Simulation summary

Within r2SCAN meta-GGA, orthorhombic ScY2La3 in Cmmm is found to have a La 5d electron count per atom (filled states) of 2.5, a centroid of the occupied La 5d PDOS (E_F = 0) of -1.01 eV, a La 4f electron count per atom (filled states) of 0.1, a centroid of the occupied La 4f PDOS (E_F = 0) of -0.52 eV, an Y 4d electron count per atom (filled states) of 1.8 and a centroid of the occupied Y 4d PDOS (E_F = 0) of -0.88 eV.